Computed values

- AsFrNa₂Te₄ (space group I4̄2m): PET-MAD-S 1.6 (machine-learned potential) lowest ω_opt(Γ) (< 0 if imaginary) 19.49 cm⁻¹
- MgHfPtZn (space group F-43m), -0.75% biaxial strain in the (001) plane: PBEsol lowest ω_opt(Γ) (< 0 if imaginary) 97.75 cm⁻¹
- intermetallic Y₃NiAg₂ (space group P4/mmm): r2SCAN lowest ω_opt(Γ) (< 0 if imaginary) 54.94 cm⁻¹
- InGaSbP (space group P4/nmm), on the lattice of InGaSbAs: r2SCAN lowest ω_opt(Γ) (< 0 if imaginary) 35.32 cm⁻¹
- Ba2LuPO6 (space group Fm-3m): PBEsol lowest ω_opt(Γ) (< 0 if imaginary) 136.0 cm⁻¹, ε∞ (isotropic average) 4.534, κl,avg (300 K) 9.025 W m-1 K-1, direction-averaged lattice contribution to the thermal conductivity at 300 K with every element isotopically pure 9.058 W m-1 K-1, static refractive index n(0) averaged over directions 2.129, signed birefringence (nε − nω) 0.000
- Pb4CGe3 (space group P-4m2), +3% biaxial strain in the (001) plane, other dimensions held: PBEsol lowest ω_opt(Γ) (< 0 if imaginary) 28.39 cm⁻¹
- BrH₂La (space group R3̄m), under an applied pressure of 1.5 GPa: LDA lowest ω_opt(Γ) (< 0 if imaginary) 44.81 cm⁻¹
- intermetallic AuNiIn (space group F4̄3m): LDA lowest ω_opt(Γ) (< 0 if imaginary) 141.1 cm⁻¹
- CdMg₄S₄Se (space group I4̄m2): PBEsol lowest ω_opt(Γ) (< 0 if imaginary) 50.34 cm⁻¹, ε∞ (isotropic average) 4.624, static refractive index n(0) averaged over directions 2.150, signed birefringence (nε − nω) -0.011
- Cs2Mg2PSb (space group P4mm): PET-MAD-S 1.6 (machine-learned potential) lowest ω_opt(Γ) (< 0 if imaginary) 54.99 cm⁻¹, κl,avg (300 K) 1.776 W m-1 K-1, lattice thermal conductivity perpendicular to the c axis at 300 K 2.326 W m-1 K-1, c-axis component of the lattice thermal conductivity tensor at 300 K 0.675 W m-1 K-1, direction-averaged lattice contribution to the thermal conductivity at 300 K with every element isotopically pure 1.793 W m-1 K-1
- AsNa₂PS₄ (space group P1), uniaxially strained by +2% along [001]: r2SCAN lowest ω_opt(Γ) (< 0 if imaginary) 61.37 cm⁻¹, ε∞ (isotropic average) 4.825, static refractive index n(0) averaged over directions 2.196
- intermetallic MgZrIrCu (space group F4̄3m): HSE06 lowest ω_opt(Γ) (< 0 if imaginary) 108.0 cm⁻¹